With BLYP, we obtain for Cs2MgI4 (I4/mmm, tetragonal) a B0 of 8 GPa.
Calculations on TiMoHfC3 (P3m1) with LAK yield a computed VBM–CBM gap of 0.00 eV.